Simulation summary

Formula, Space group, System, Method, Remark, Formation energy [eV]
ZrTiN2, I41/amd, "neutral Ti-on-Zr antisite, 32-atom cell, from the pure elements", MS-B86bl, doubtful: it includes the strain energy of another functional's geometry, 0.01
Al4Ga3InAs8, Pm, "neutral As-on-Ga antisite defect (site 2 of 3), 32-atom cell, chemical potentials of the pure elements", r²SCAN+SOC, doubtful: it includes the strain energy of another functional's geometry, 2.22
Cu2LaSb2S2O4, I4/mmm, "neutral Cu vacancy, 44-atom cell, chemical potentials of the pure elements", LDA, doubtful: it includes the strain energy of another functional's geometry, 1.17
Sn2Zr2S3Se5, P3m1, "neutral Sn-on-Se antisite defect (site 5 of 5), 36-atom cell, chemical potentials of the pure elements", LDA, doubtful: it includes the strain energy of another functional's geometry, 3.03
CuAgHf2, P4mm, "neutral Hf vacancy (next to 4 Ag, 2 Cu and 8 Hf), 32-atom cell, chemical potentials of the pure elements", PBEsol, -, 2.92
AuFe4Ti, F-43m, "neutral Ti-on-Au antisite defect, 24-atom cell, chemical potentials of the pure elements", SevenNet-l3i5 (machine-learned potential), -, -1.76
SnPd2BaSb, P4/nmm, "neutral Sb vacancy, 30-atom cell, chemical potentials of the pure elements", PET-MAD-S 1.6 (machine-learned potential), -, 2.64
MoW2NbB4, Amm2, "neutral W vacancy, 24-atom cell, chemical potentials of the pure elements", PBEsol, -, 2.34
Ag5AuTe8, I-4, "neutral interstitial Ag, 28-atom cell, chemical potentials of the pure elements", r²SCAN+SOC, doubtful: it includes the strain energy of another functional's geometry, 0.29
Cs2BrClF2, I4mm, "neutral Cl-on-Br antisite defect, 30-atom cell, chemical potentials of the pure elements", r²SCAN+D3(BJ)-ATM, -, 0.14
RbBeCl3, Cmc21, "neutral H interstitial, 30-atom cell, from the pure elements", PBEsol, -, 2.31
NaAlSe2, I-42d, "neutral Se vacancy, 32-atom cell, from the pure elements", HSE06, -, 3.28
SnPt6Ti, P4/mmm, "neutral Pt-on-Sn antisite defect, 32-atom cell, chemical potentials of the pure elements", r2SCAN, -, 1.38
Zr4AuN3, P63/mmc, "neutral N vacancy (site 2 of 2), 48-atom cell, from the pure elements", r²SCAN+SOC, doubtful: it includes the strain energy of another functional's geometry, 3.97
Pd14MnMg, P4/mmm, "neutral Mn-on-Pd antisite defect (site 1 of 5), 32-atom cell, chemical potentials of the pure elements", MACE-MPA-0 (machine-learned potential), -, -1.05
Ti3TaSr4O12, Im-3m, "neutral interstitial O, 40-atom cell, chemical potentials of the pure elements", r2SCAN, -, -0.22
Sn2Ti2SSe7, P3m1, "neutral Sn vacancy (site 1 of 2), 36-atom cell, chemical potentials of the pure elements", r²SCAN+D3(BJ), -, 4.71
Pd7Ca, Fm-3m, "neutral Pd vacancy (next to 12 Pd), Pd-rich limit, 32-atom supercell", r2SCAN, -, 2.00
Zr2Ti3NbN6, Pmm2, "neutral Zr vacancy (site 2 of 2), 48-atom cell, from the pure elements", mBEEF, doubtful: it includes the strain energy of another functional's geometry, 2.77
In7P6Sb, R3m, "neutral interstitial Sb, 42-atom cell, chemical potentials of the pure elements", PBEsol, -, 2.16
Ga3InPt4Y2, P-4m2, "neutral Ga vacancy (5-fold site), 30-atom cell, chemical potentials of the pure elements", PBEsol, -, 2.06
Zn3Sc4Si, R-3m, "neutral Si-on-Zn antisite defect (next to 8 Sc and 6 Zn), 32-atom cell, chemical potentials of the pure elements", PBEsol, -, -0.70
Cd6STe5, P3m1, "neutral Cd vacancy (site 4 of 6), 36-atom cell, chemical potentials of the pure elements", r2SCAN, -, 2.84
BiRhBaO6, P312, "neutral O vacancy, 27-atom cell, chemical potentials of the pure elements", vdW-DF2, doubtful: it includes the strain energy of another functional's geometry, 1.55
La2Ni4GaSi3, P-4m2, "neutral Si vacancy (4-fold site), 30-atom cell, from the pure elements", r2SCAN, -, 2.63
Al3ZnAg4Ca2, P-4m2, "neutral O interstitial, 30-atom cell, chemical potentials of the pure elements", PBEsol, -, -3.60
SnSi3CGe3, Pmm2, "neutral Ge-on-Sn antisite defect, 32-atom cell, chemical potentials of the pure elements", LAK, doubtful: it includes the strain energy of another functional's geometry, -0.91
TiMo2Se2Te4, P3m1, "neutral Te vacancy (site 1 of 4), 36-atom cell, from the pure elements", rVV10, -, 2.50
LiTiNO, Pmmn, "neutral Ti-on-Li antisite, 32-atom cell, from the pure elements", HSE06, doubtful: it includes the strain energy of another functional's geometry, -0.64
FeLiO3, P1, "neutral Fe vacancy (site 2 of 2), 30-atom cell, chemical potentials of the pure elements", r²SCAN+rVV10, not the ground state; doubtful: it includes the strain energy of another functional's geometry, 10.41
Sn3Au8Ca3, P-1, "neutral Ca vacancy (next to 12 Au and 4 Sn), 28-atom cell, chemical potentials of the pure elements", HSE06, doubtful: it includes the strain energy of another functional's geometry, 2.97
Al8Cu2MoNb, P312, "neutral Al vacancy (next to 6 Al, 3 Cu and 3 Nb), 36-atom cell, chemical potentials of the pure elements", PBEsol, -, 1.19